{"formula": "interstitial H near the interface of SiO2 with GaN of either polarity", "case": "z = 3.4 Å into the a-SiO2 from interface 2, GaN N face (000-1) against amorphous SiO2, coordination 1 O (q = +1) and 1 Ga (q = -1)", "xc": "HSE06 hybrid DFT", "remark": "one site in one model; shallow levels aren't counted; includes a wider rearrangement of the stack", "charge state with minimum formation energy at the GaN VBM [e]": 1, "q(EF = E_CBM), GaN [e]": -1}